Simulation summary

We ran DFT (r2SCAN) on substitutional Fe on the Ta site in TaSi2 in P6222 (element-rich limits at μi = μi(pure element) or where a vacancy formation energy reaches zero, other compounds neglected) (remark: not checked against measurements) and found that its Fe impurity formation energy in the Ta-rich limit, referenced to bulk Fe is 2.20 eV and its Fe impurity formation energy in the Si-rich limit, referenced to bulk Fe is 0.82 eV.

We ran PBEsol on rescaled RPBE geometries on the bound vacancy–carbon pair in Co in P63/mmc (ferromagnetic host, carbon adjacent to 5 cobalt atoms, counting the energy to form the vacancy, with diamond as the carbon source) (remark: not checked against measurements) and found that its solution energy without ZPE correction is 2.45 eV.

We ran RPBE on r²SCAN geometries on substitutional Bi on the Mo site in MoP in P-6m2 (remark: not checked against measurements) and found that its solution energy of Bi relative to bulk Bi and bulk Mo is 5.76 eV.

When interstitial Ga in TiSi in Pnma is calculated with RPBE on r²SCAN geometries (remark: not checked against measurements; it pushes an atom of Si off its site), the E_sol(Ga) vs. bulk Ga is 3.96 eV.

When substitutional Pd on the Nb site in NbC in Fm-3m is calculated with RPBE on r²SCAN geometries (remark: not checked against measurements; the ideal crystal is unstable in this method), the solution energy of Pd relative to bulk Pd and bulk Nb is 4.47 eV.

We ran optB86b-vdW on r²SCAN geometries on Cd on Ni's site in Ni2Al3 in P-3m1 (rich limits set by the pure elements or spontaneous vacancies, ignoring other compounds) (remark: not checked against measurements) and found that its Cd impurity formation energy in the Ni-rich limit, referenced to bulk Cd is 2.55 eV and its Cd impurity formation energy in the Al-rich limit, referenced to bulk Cd is 1.01 eV.

We ran RPBE on r²SCAN geometries on Pt on B's site in HfB2 in P6/mmm (remark: not checked against measurements; may not be converged with the cell's size) and found that its solution energy of Pt relative to bulk Pt and bulk B is 3.78 eV.

We ran RPBE on r²SCAN geometries on In on a lattice site in Zr in P63/mmc (remark: not checked against measurements) and found that its E_sol(In) vs. bulk In is -0.59 eV.